Calculated properties

| Formula | Space group | Method | Result |
|---|---|---|---|
| LaAgCdP2 | P3m1, trigonal | PBEsol | C13 51.92 GPa; C33 130.1 GPa; C44 28.03 GPa; Poisson's ratio (Hill) 0.297; longitudinal wave velocity of the polycrystalline aggregate 4.553 km s⁻¹; transverse elastic wave velocity in the polycrystal 2.446 km s⁻¹ |
| Ca4PSbO | I4mm | PBEsol | C13 27.98 GPa; C33 93.89 GPa; C44 34.66 GPa; Poisson's ratio (Hill) 0.219; longitudinal wave velocity of the polycrystalline aggregate 5.645 km s⁻¹; transverse elastic wave velocity in the polycrystal 3.385 km s⁻¹ |
| AgCuAl2Te4 | I-42m, tetragonal | r²SCAN | C13 42.48 GPa; C33 70.60 GPa; C44 28.08 GPa; Poisson's ratio (Hill) 0.321; longitudinal wave velocity of the polycrystalline aggregate 3.922 km s⁻¹; transverse elastic wave velocity in the polycrystal 2.015 km s⁻¹ |
| TiAg2Sb | P4/mmm, tetragonal | PBEsol | C13 80.35 GPa; C33 150.3 GPa; C44 45.50 GPa; isotropically averaged Drude plasma energy 3.748 eV; ħω_p,ab 4.247 eV; unscreened plasma frequency along c 2.461 eV |
| ZrRhAg2 | I4/mmm | PBEsol | C13 112.2 GPa; C33 217.9 GPa; C44 78.41 GPa; isotropically averaged Drude plasma energy 4.393 eV; ħω_p,ab 4.918 eV; unscreened plasma frequency along c 3.086 eV |
| Sr2CaAl | P4mm, tetragonal | PBEsol | C13 15.44 GPa; C33 26.88 GPa; C44 14.32 GPa; isotropically averaged Drude plasma energy 3.245 eV; ħω_p,ab 3.206 eV; unscreened plasma frequency along c 3.322 eV |
| Lu2N | R-3m | HSE06 | C13 34.34 GPa; C33 187.5 GPa; C44 26.51 GPa; Poisson's ratio (Hill) 0.295; longitudinal wave velocity of the polycrystalline aggregate 3.860 km s⁻¹; transverse elastic wave velocity in the polycrystal 2.082 km s⁻¹ |
| KLaSnF6 | P3, trigonal | PBEsol | C13 34.40 GPa; C33 103.9 GPa; C44 23.94 GPa; Poisson's ratio (Hill) 0.321; longitudinal wave velocity of the polycrystalline aggregate 4.032 km s⁻¹; transverse elastic wave velocity in the polycrystal 2.072 km s⁻¹ |
| Zn4SSeTe2 | P-42m, tetragonal | PBEsol | C13 47.31 GPa; C33 81.11 GPa; C44 35.53 GPa; Poisson's ratio (Hill) 0.302; longitudinal wave velocity of the polycrystalline aggregate 4.198 km s⁻¹; transverse elastic wave velocity in the polycrystal 2.235 km s⁻¹ |
| Sr2PtH4 | I4/mmm | vdW-DF3-opt1 | C13 27.91 GPa; C33 90.31 GPa; C44 21.37 GPa; Poisson's ratio (Hill) 0.267; longitudinal wave velocity of the polycrystalline aggregate 3.664 km s⁻¹; transverse elastic wave velocity in the polycrystal 2.065 km s⁻¹ |
| Mg2SeTe | R-3m | PBEsol | C13 33.32 GPa; C33 104.5 GPa; C44 38.74 GPa; Poisson's ratio (Hill) 0.231; longitudinal wave velocity of the polycrystalline aggregate 4.814 km s⁻¹; transverse elastic wave velocity in the polycrystal 2.847 km s⁻¹ |
| CdMnP | P4/nmm, tetragonal | PBEsol | C13 78.92 GPa; C33 219.4 GPa; C44 49.91 GPa; highest spin magnetic moment among all atomic sites 0.428 Bohr magnetons; Poisson's ratio (Hill) 0.304; longitudinal wave velocity of the polycrystalline aggregate 5.278 km s⁻¹ |
| TaNi | P4/nmm | HSE06 | C13 172.9 GPa; C33 352.1 GPa; C44 114.3 GPa; Poisson's ratio (Hill) 0.313; longitudinal wave velocity of the polycrystalline aggregate 5.072 km s⁻¹; transverse elastic wave velocity in the polycrystal 2.645 km s⁻¹ |
| CdTaN2 | P4/mmm, tetragonal | PBEsol | C13 179.0 GPa; C33 409.3 GPa; C44 87.75 GPa; isotropically averaged Drude plasma energy 5.562 eV; ħω_p,ab 6.019 eV; unscreened plasma frequency along c 4.511 eV |
| NbW4TiC6 | P-6m2, hexagonal | PBEsol | C13 160.8 GPa; C33 853.1 GPa; C44 157.7 GPa; highest spin magnetic moment among all atomic sites 0.304 Bohr magnetons; Poisson's ratio (Hill) 0.260; longitudinal wave velocity of the polycrystalline aggregate 7.003 km s⁻¹ |
| NbVMo2 | P4/mmm, tetragonal | HSE06 | C13 159.2 GPa; C33 403.3 GPa; C44 35.90 GPa; Poisson's ratio (Hill) 0.380; longitudinal wave velocity of the polycrystalline aggregate 5.972 km s⁻¹; transverse elastic wave velocity in the polycrystal 2.630 km s⁻¹ |
| LaH2Br | R-3m | LDA | C13 12.21 GPa; C33 43.59 GPa; C44 10.98 GPa; Poisson's ratio (Hill) 0.256 |
| Zn4Se3Te | P3m1, trigonal | PBEsol | C13 34.72 GPa; C33 116.7 GPa; C44 21.94 GPa; Poisson's ratio (Hill) 0.307; longitudinal wave velocity of the polycrystalline aggregate 4.173 km s⁻¹; transverse elastic wave velocity in the polycrystal 2.203 km s⁻¹ |
| Li2MgZnSb2 | P-4m2, tetragonal | SOGGA | C13 29.37 GPa; C33 73.78 GPa; C44 30.60 GPa; Poisson's ratio (Hill) 0.245; longitudinal wave velocity of the polycrystalline aggregate 4.299 km s⁻¹; transverse elastic wave velocity in the polycrystal 2.498 km s⁻¹ |
| YLuV2O8 | I-4 | HSE06 | C13 103.2 GPa; C33 222.1 GPa; C44 61.05 GPa; Poisson's ratio (Hill) 0.315; longitudinal wave velocity of the polycrystalline aggregate 6.441 km s⁻¹; transverse elastic wave velocity in the polycrystal 3.349 km s⁻¹ |
| BaNiCu2 | R3m | PBEsol | C13 21.56 GPa; C33 104.6 GPa; C44 8.58 GPa; Poisson's ratio (Hill) 0.330 |
| Ra4BiP3H4 | R3m | PBEsol | C13 20.50 GPa; C33 35.16 GPa; C44 20.81 GPa; Poisson's ratio (Hill) 0.280; longitudinal wave velocity of the polycrystalline aggregate 2.848 km s⁻¹; transverse elastic wave velocity in the polycrystal 1.574 km s⁻¹ |
| BaLa2Ag | P4mm, tetragonal | PBEsol | C13 18.11 GPa; C33 36.82 GPa; C44 17.39 GPa; isotropically averaged Drude plasma energy 3.375 eV; ħω_p,ab 3.337 eV; unscreened plasma frequency along c 3.449 eV |
| RaPdF6 | R-3m | PBEsol | C13 29.65 GPa; C33 109.9 GPa; C44 15.22 GPa; Poisson's ratio (Hill) 0.317; longitudinal wave velocity of the polycrystalline aggregate 3.564 km s⁻¹; transverse elastic wave velocity in the polycrystal 1.843 km s⁻¹ |